Simulation summary

TaNbP2 (Pc) / r2SCAN+SOC / theoretical band gap: 0.0 eV
sulvanite copper niobium sulfide, neutral Nb vacancy defect, 32-atom cell, from the pure elements / MACE-MPA-0 (machine-learned potential) / formation energy: 5.8 eV
NiAl2 (P-3m1), neutral Ni vacancy, 27-atom cell / r2SCAN+rVV10 / density of states within about 0.4 eV of the Fermi level: 0.435 states/eV per atom
Al4TaNb3O16 (Immm), neutral Al vacancy defect (site 2 of 2), 24-atom cell / LAK / net spin moment of the cell: 3 μB / largest spin moment on one atom: 0.476 μB